| compound | space group | case | theory | remark | result |
|---|---|---|---|---|---|
| Cu3Ti2TaO8 | P2/m | (010) surface | DFT (r2SCAN) | - | surface energy 0.72 J/m2 |
| VGa | P4/mmm | - | DFT (r2SCAN) | - | volume 14.0 Å³/atom |
| Ti8N | Fm-3m | - | DFT (r2SCAN) | the magnetic order is undecided | largest atomic moment 0.34 μB; magnetisation 0.00 T; size of the spin polarisation at Fermi level 0.00 %; lead of parallel spins over the best other order 0.0 meV per magnetic atom |
| GeTcO4 | Pmn21 | (010) surface | DFT (r2SCAN) | - | surface energy 1.24 J/m2 |
| Y2Fe14Co3 | R-3m | - | DFT (r2SCAN) | - | net magnetic moment 2.18 μB/atom |
| Zn3TeSe2O4 | P1 | - | r2SCAN+rVV10 | - | density 5.16 g/cm³; energy above competing phases 84 meV/atom; cohesive energy 3.54 eV/atom |
| La2Rh3Ge | R-3m | - | DFT-PBEsol | - | density 9.93 g/cm³; energy above competing phases -25 meV/atom; states at Fermi level 0.51 per eV per atom |
| TiNb4Te2Se6 | P6_3/mmc | double counting: fixed, kelvin: 600 | PBEsol+DMFT at 600 K with a fixed double counting | - | magnetic ions' share of the states at the poorer edge of the gap by DMFT, taken as 0 if there is no gap or a wide band sets it 0.00 % |
| LaTaReO6 | P-4n2 | - | DFT (r2SCAN) | - | volume 13.4 Å³/atom |
| Bi2NiO5 | Cc | - | r2SCAN+U+rVV10 | - | volume 13.6 Å³/atom |
| In13P11S3 | P3 | - | hybrid DFT (HSE06) | - | calculated least direct gap 1.67 eV |
| Y3O4 | P2_1/c | - | DFT (r2SCAN) | - | density 4.82 g/cm³; energy above competing phases 50 meV/atom; cohesive energy 7.03 eV/atom |